Simulation summary

tetragonal Ca3 Hg2 (P4/mbm, tetragonal) / r²SCAN / average volume per atom: 30.2 Å³/atom
orthorhombic Al1 Ti2 Zn5 (Pbam, orthorhombic) / r²SCAN / average partial charge on titanium by Bader partitioning: 1.18 e / average partial charge on zinc by Bader partitioning: -0.50 e / average partial charge on aluminum by Bader partitioning: 0.14 e
monoclinic H4 N1 O8 V3 (P2_1/m, monoclinic) / r2SCAN+rVV10 / O 2p PDOS per atom integrated over occupied states: 4.7 / centre of gravity of the occupied O 2p states with respect to the top of the valence band: -2.23 eV
tetragonal Al3 Au4 Ca2 Ga1 (P-4m2, tetragonal) / r²SCAN / enthalpy of formation: -0.66 eV atom⁻¹
tetragonal In1 Ru2 Ta1 (P4/mmm, tetragonal) / r²SCAN / optical dielectric constant (real part, 633 nm): 22 / imaginary dielectric function ε2(633 nm): 22
Sr2Ag4BiSb3 (P-4m2) / r2SCAN+rVV10 / average volume per atom: 26.2 Å³/atom
orthorhombic Mo8 Ta1 Ti3 (Immm, orthorhombic) / r²SCAN / small-sphere absorption in water over the 400–700 nm range: 9.8 μm²/μm³ / small-sphere absorption in water over the 700–1350 nm range: 3.8 μm²/μm³
rhombohedral C2 Cs2 O6 Zn1 (R-3m, rhombohedral) / r2SCAN+rVV10 / theoretical band gap: 3.85 eV